Nb4AsP3 in C2, -2% uniaxial strain along [010]
functional: PBE
remark: doubtful
density of states within about 0.2 eV of the Fermi energy: 0.119 states/eV per atom

Ni3Sn2Bi2 in C2/m, -3% biaxial strain in the (010) plane
functional: PBEsol
largest Bi–ligand distance in the first coordination shell: 2.728 Å
strain component in the direction normal to (010): 3.052 %

CdRuPBi in No. 160
functional: r²SCAN
remark: doubtful: it includes the strain energy of another functional's geometry
E_form: 0.1 eV/atom

Ge2SiN4 in P21/m, -1% uniaxial strain along [100]
functional: PBEsol
strain energy per atom: 0.918 meV per atom
stress along the uniaxial loading direction (positive for tension): -2.187 GPa

CdGeSi2O7 in C2
functional: PBE
remark: doubtful
hole conductivity effective mass (directional harmonic mean): 2.551 m_0

YIn2ScN4 in No. 156
functional: PBEsol
V/N: 15 Å^3/atom

NbN in Fm-3m
functional: PBE
remark: without LO-TO splitting
highest optical phonon frequency at Γ: 384 1/cm

Hf3Ta2Se8Te2 in P3m1, at 0.5 GPa
functional: PBE
density of states within about 0.4 eV of the Fermi energy: 0.370 states/eV per atom

VNbN2 in No. 25
functional: PBEsol
remark: without LO-TO splitting
highest optical phonon frequency at Γ: 631 1/cm

Ga3Lu in No. 221, ε = +4.5% along [111], all other strain components zero
functional: optB88-vdW
density of states within about 0.2 eV of the Fermi energy: 0.382 states/eV per atom
average vF: 7.751 10⁵ m/s
strain energy per atom: 13.51 meV per atom
stress along the uniaxial loading direction (positive for tension): 4.395 GPa

D022 Al3Ti in No. 139, -1.6% strain applied along the [110] axis
functional: EAM (force field)
remark: doubtful: it relaxed to a cell whose proportions differ from the given one's by over 8%
strain energy per atom: 1.046 meV per atom
stress along the uniaxial loading direction (positive for tension): -1.274 GPa

ZnAl2O4 spinel in Fd-3m, +2.4% biaxial strain in the (001) plane, other dimensions held
functional: PBEsol
remark: doubtful
hole conductivity effective mass (directional harmonic mean): 0.854 m_0

In4NAs3 in Pmm2, -1% biaxial strain in the (010) plane
functional: LDA
V/N: 23 Å^3/atom

ordered KCaAs0.5Sb0.5 in No. 99
functional: MACE-MPA-0 (machine-learned potential)
Hill shear modulus: 12.37 GPa
VRH-averaged elastic modulus E: 31.77 GPa
elastic modulus C11: 46.90 GPa
elastic modulus C12: 9.59 GPa
elastic modulus C13: 17.49 GPa
elastic modulus C33: 38.51 GPa

ZnHgCdSe3 in No. 8, in the CdHgZnS3 lattice
functional: HSE06@PBE
calculated minimum direct band gap: 1.323 eV

TlSbPBr in No. 160, -0.8% equibiaxial strain in (0001)
functional: PBEsol
density of states within about 0.2 eV of the Fermi energy: 0.139 states/eV per atom
strain energy per atom: 0.537 meV per atom
average in-plane stress (tensile positive): -0.358 GPa

CaBe3O4 in No. 121
functional: PET-OMat-S (machine-learned potential)
K0: 141 GPa

cubic SrTiO3 in Pm-3m, +0.8% uniaxial strain along [111]
functional: PBEsol
strain energy per atom: 0.634 meV per atom
stress along the uniaxial loading direction (positive for tension): 2.264 GPa

Cs5RbBr6 in P2/m, -0.8% uniaxial strain along [100]
functional: PW91
electron effective mass: 0.33 m_0

ordered Ta0.5Nb0.5C in No. 123
functional: PBE
V/N: 11 Å^3/atom

La4P2Te3 in No. 187
functional: MACE-MPA-0 (machine-learned potential)
lowest zone-centre optic mode frequency (negative when imaginary): -110.3 1/cm

Ir2WNbO8 in No. 6
functional: PBEsol
calculated density: 9.879 g cm⁻³
average nearest-neighbor distance: 1.961 Å
a: 4.736 Å
lattice constant b: 3.005 Å
unit-cell edge length c: 9.321 Å
conventional unit-cell parameter β: 90.28 deg

ordered Sc0.75In0.25N in No. 12, -1% equibiaxial strain in (001)
functional: PBEsol
strain energy per atom: 3.186 meV per atom
average in-plane stress (tensile positive): -4.436 GPa

NiPtSi2 in No. 26, shear strain of +1.5% between the [100] and [010] directions
functional: PBEsol
average nearest-neighbor distance: 2.315 Å
shortest Si–neighbor distance in the first coordination shell: 2.291 Å
largest Si–ligand distance in the first coordination shell: 2.764 Å